First-principles data

harmonic transition-state theory on rev-vdW-DF2 run on the reaction CCHCHCHO* + O* → CCHCHCO* + OH* on Pt(111) (remark: this method missed its lab check on barriers) finished: common logarithm of the rate constant of the forward reaction in s⁻¹ per site, at 200 °C and unit coverages = 1.6, common logarithm of the rate constant of the forward reaction in s⁻¹ per site, at 300 °C and unit coverages = 3.6, common logarithm of the rate constant of the forward reaction in s⁻¹ per site, at 400 °C and unit coverages = 4.9, 300 °C reverse rate constant per site at unit coverages, log10(k/s⁻¹) = -1.1
rev-vdW-DF2 run on bilayer of H-WSTe (S-W-Te from the bottom) on H-WSTe (Te-W-S from the bottom) in AbA BaB stacking, stacking notation starts at the bottom, capitals mark anions (remark: not checked against measurements; sensitive to the choice of valence shells) finished: perpendicular distance between facing atomic planes of neighbouring layers = 3.028 Å
r2SCAN+rVV10 run on amorphous GeSe2, one CH4 molecule, at one cell's lowest site, centred 3.61 Å from the nearest atom of the undisturbed glass, closest contact H to Se 3.09 Å, at rest (remark: a learned potential made the glass) finished: overall charge on the molecule by Bader partitioning = -0.04 e, maximum intramolecular bond distance = 1.093 Å, greatest distance moved by any atom of the glass = 0.09 Å, glass strain energy = 0.00 eV
r2SCAN+rVV10 run on Q³ α-cristobalite SiO₂(101) surface (4.9 SiOH nm⁻²), band of the Si-O stretch of O bonded to Si and Zr (one mode per cell) at the reacting site after the step O-SiMe3* + ZrCp(NMe2)3 → O-Zr(C5H5)(NMe2)2* + SiMe3(NMe2) (earlier: SiMe3(NMe2) binds at O-H and loses NMe2 as HNMe2), in-plane cell area of 1.6 nm² (remark: not checked against measurements; the product may have lower forms) finished: IR intensity per cell with the field normal to the surface = 310 km/mol
DFT-r2SCAN run on amorphous ternary oxide containing indium and zinc in a mole ratio of 1 to 2, O atom (bonded to 3 In and 1 Zn; 3.93 Å from the defect) at an O vacancy holding two H (charge +2; as one H on metal and a hydroxyl; the missing O was bonded to 1 In and 3 Zn; nearest metals Zn at 1.9 Å, Zn at 2.0 Å, In at 2.2 Å, Zn at 2.2 Å and Zn at 2.8 Å) (remark: not checked against measurements; a learned potential made the glass; without the cell's charged background, about 0.2 eV higher per unit of positive charge; with the core hole its sign may differ) finished: initial-state chemical shift of the O 1s binding energy from its mean in the defect-free film = -0.03 eV, change in the atom's initial-state O 1s binding energy on introducing the defect = -0.01 eV
r2SCAN+rVV10 run on amorphous-phase Y₂Si₂O₇, one Kr atom, at one cell's bottleneck, in a ring of 2 Y, 5 Si and 7 O atoms, centred 1.41 Å from the nearest atom of the undisturbed glass, closest contact Kr to O 2.57 Å, at the transition state (remark: a learned potential made the glass; bonds of the glass change; a lower path may be missing) finished: net Bader charge of the krypton atom = 0.02 e, greatest distance moved by any atom of the glass = 1.67 Å, glass strain energy = 3.04 eV, strain energy remaining after removal of the gas = 0.54 eV
DFT-HSE06 run on bixbyite In₂O₃, Al–Zn defect pair (Al_{In}–Zn_{In}), charge 0, spin 1/2, on the In site with 6 O at a mean 2.18 Å and the In site with 6 O at a mean 2.19 Å, about C1 symmetry, nucleus: In with 6 O at 2.13 to 2.35 Å, 2.35 Å from the atom with the most spin (remark: a lower, rearranged state exists; the isotropic part lacks core polarization) finished: ¹¹⁵In isotropic hyperfine constant = -39.7 MHz, anisotropic ¹¹⁵In hyperfine interaction constant b (A∥ = a + 2b) = -2.16 MHz
HSE06 (partly with r2SCAN force constants) + T-matrix run on α-Ga₂O₃ (R3̄c), vacancy on the Ga sublattice, charge state -3 (remark: not checked against measurements; the defect's scattering is probably a little low; a charged defect's resonance can depend on the cell's size; the change in the bonds probably reaches beyond the atoms calculated; a lower structure may have been missed; this charge state may not be the stable one) finished: first (lowest) phonon-scattering resonance frequency, from phase shifts, whether sharp or broad = 3.3 THz
r2SCAN+rVV10 run on hydroxylated monoclinic ZrO2(001), with 7.5 bridging OH per nm², etch step *Zr + *OH + HCl(g) + H2O(g) → *Zr-Cl + H2O(g) + H2O(g) (HCl turning OH into H2O, with H2O as the proton's relay), 1.07 nm² cell finished: outward surface dipole change per cell from before to after the step, with any gas-phase product removed = -0.30 e Å
r2SCAN+rVV10 run on hydroxylated α-Al₂O₃(0001) termination with 15.3 μ-OH/nm², C atom (bonded to H, 2 C and Mg; one of 2 alike) of intact adsorbed Mg(EtCp)2, coverage 0.73 × 10¹⁴ cm⁻² (remark: partly dissociated, with a bond stretched by over 18%) finished: length of the C–H bond = 1.09 Å, r(C-C) = 1.43 Å, length of the C–Mg bond = 2.39 Å, vertical distance above the highest heavy atom of the adsorbate-free surface = 3.0 Å
r2SCAN with HSE06 band edges run on Si₂CN₄ (Aea2), Ti-on-C substitution (Ti_{C}) (remark: such peaks were too low in GaN; this method missed its lab check on levels) finished: photoluminescence peak energy for radiative recombination of a conduction-band electron with the defect in charge state +1 = 3.07 eV
transition-state theory with Eckart tunneling on r2SCAN-D4//ωB97X-D3(BJ) run on the gas-phase ligand exchange GeH3Cl + BH3 → GeH4 + BH2Cl (remark: not checked against measurements) finished: log₁₀[k_∞(100 °C)/(cm³ molec⁻¹ s⁻¹)] = -17.1, log₁₀[k_∞(200 °C)/(cm³ molec⁻¹ s⁻¹)] = -16.1, log₁₀[k_∞(300 °C)/(cm³ molec⁻¹ s⁻¹)] = -15.5, log₁₀[k_∞(400 °C)/(cm³ molec⁻¹ s⁻¹)] = -15.0
r2SCAN on HSE06 geometries run on AlN, Ga–N defect pair (Ga_{Al}–Nᵢ), q = +1, S = 1, approx. Cs point group finished: summed spin population Σρ(Al) = 0.12 electrons, summed spin population Σρ(Ga) = 0.03 electrons, summed spin population Σρ(N) = 1.85 electrons
HSE06 on r2SCAN geometries run on amorphous ternary oxide containing indium and zinc in a mole ratio of 1 to 3, Zn atom (bonded to 4 O; 4.00 Å from the defect) at an O vacancy (charge +2; the missing O was bonded to 2 In and 1 Zn; nearest metals In at 2.4 Å, In at 2.4 Å, Zn at 2.7 Å, Zn at 3.0 Å and Zn at 3.4 Å) (remark: such values missed their lab check; a learned potential made the glass) finished: ⁶⁷Zn quadrupolar coupling constant C_Q = 22.5 MHz
LC-ωPBE-D3(BJ)/SMD//B3LYP-D4 run on aqueous cleavage of the Si-H bond of SiH2(NH2)-H (a cluster model of hydrogen-rich nitride or polysilazane) by HF, 3 additional explicit water molecules, 1 M etchant, associative mechanism (remark: this method missed its lab check) finished: relative Gibbs energy of the pre-reactive complex (25 °C, separated reactants as zero) = 5.9 kJ mol⁻¹, Gibbs free energy of the first transition state (Si-F bond formation) relative to the separated reactants at 25 °C = 21.8 kJ mol⁻¹, ΔG of the first intermediate (adduct) vs. separated reactants at 25 °C = -46.8 kJ mol⁻¹, relative free energy of TS2 at 25 °C (Si-O bond formation, separated reactants taken as zero) = 5.0 kJ mol⁻¹, G_rel of intermediate 2 (adduct, 25 °C, reference: reactants at infinite separation) = 2.1 kJ mol⁻¹, Gibbs energy of the third transition state relative to the separated reactants (Si-H breaks and 3 H transfers, 25 °C) = 53.2 kJ/mol
r2SCAN + T-matrix and Boltzmann transport run on ZnO, Br-on-O substitution (Br_{O}), [defect] = 1×10²⁰ cm⁻³, q = +1, ignoring scattering from mobile carriers (remark: this method missed its lab check on dopants that give free carriers; the defect's scattering is probably a little low; the longest shear waves are probably too slow) finished: average inverse relaxation time for phonon-defect scattering at 0.5 THz (force-constant change ΔK only) = 0.011 ns⁻¹, average inverse relaxation time for phonon-defect scattering at 1 THz (force-constant change ΔK only) = 0.22 ns⁻¹
ωB97M-V/C-PCM//B3LYP-D4 run on the aqueous cleavage of the Hf-N bond of HfF3-NH2 (a cluster model of the oxidised surface of a nitride of Hf) by OH⁻, 3 further explicit waters, etchant at 1 mol/L, hydrolysis (remark: this method missed its lab check; the metal has fewer neighbors than in many solids, so may react far more easily than its film; the metal may hold too few waters; ωB97M-V's barriers on metals are below measured ones) finished: effective activation Gibbs energy at 25 °C (maximum rise above the lowest preceding minimum, reactants included) = 52.3 kJ mol⁻¹, log10(k_Eyring/s⁻¹) per bond at 25 °C with 1 mol/L etchant = 3.6
harmonic transition-state theory on r2SCAN+rVV10//rev-vdW-DF2 run on SiH₂Cl₂* → SiHCl₂* + H* over Si-terminated NbSi₂(101̄2) in the presence of 7.8 CH₃O per nm², in-plane cell area 1.53 nm² (remark: the same calculation in rev-vdW-DF2 missed its lab check on clean surfaces' barriers; the saddle has no imaginary mode on a rigid slab; the surface itself rearranges; the layer rearranges into a higher form than its reference, and a lower one may exist) finished: log10 of the probability of reaction per impinging gas molecule at 300 °C, provided the layer does not block it = -15.8
DFT-r2SCAN run on zinc-blende ZnS (F-43m), interstitial F finished: distance between F and its nearest neighbor S in the +1 charge state = 1.75 Å
CCSD(T)//ωB97X-D3(BJ) run on MoF₆ + HBr → MoBrF₅ + HF (gas-phase protonolysis) (remark: the same calculation in ωB97M-V missed its lab check on transition metals' reaction enthalpies) finished: ΔH of reaction at 298 K = 23.4 kJ mol⁻¹
DFT-PBEsol run on NiSi (Pnma), random substitution of silicon by gallium, concentration 24% on the silicon sublattice, 12.0 per 100 sites overall (remark: a cell changed shape, which a film might not allow) finished: typical Ga–Ga NN distance = 3.15 Å, typical interatomic distance from gallium to the closest silicon atom = 2.68 Å, typical interatomic distance from gallium to the closest nickel atom = 2.35 Å, typical Si–Si NN distance = 2.64 Å, typical interatomic distance from silicon to the closest nickel atom = 2.27 Å, typical Ni–Ni NN distance = 2.63 Å
HSE06 on r2SCAN geometries run on amorphous 2:1:2 indium-gallium-zinc oxide, O atom (bonded to 2 In and 1 Zn at 1.87 to 2.08 Å), pristine, quenched model 6 (remark: such values missed their lab check; a learned potential made the glass) finished: ¹⁷O quadrupolar coupling constant C_Q = 4.76 MHz
RPBE ΔSCF on r2SCAN+rVV10 geometries run on pristine Ni(111), surface Ni atom (bonded to H and 9 Ni; level with the adsorbate-free surface's top heavy atom; one of 2 alike) beside the adsorbed product of the step NH3 → NH2* + H* (NH3 dissociates at a bond to H), coverage 1.20 × 10¹⁴ cm⁻² (remark: the product may have lower forms; about the mean of a spin-split line) finished: ΔBE(Ni 2p3/2) vs. the substrate peak = -0.21 eV
r2SCAN ΔSCF run on 4H-SiC, Al–F defect pair (Al_{Si}–F_{C}), 4H polytype, charge +2, on the C site with 4 Si at 1.89 Å and the Si site with 4 C at 1.89 to 1.90 Å, atom: C with 3 Si at 1.85 to 1.88 Å and 1 Al at 1.93 Å, 1.9 Å from the defect (remark: such values missed their lab check) finished: C 1s binding energy shift with respect to the corresponding site in the pristine bulk = 0.22 eV, C 1s BE shift referenced to the mean over C sites in the pristine host = 0.24 eV, C 1s initial-state CLS vs. the equivalent site in defect-free bulk = 0.22 eV, screening contribution to the C 1s binding-energy shift with respect to the corresponding site in the pristine crystal = 0.00 eV